Calculated properties

Sc3P (space group Pnma, #62)
functional: PET-OMat-S (machine-learned potential)
formation enthalpy: -0.82 eV atom⁻¹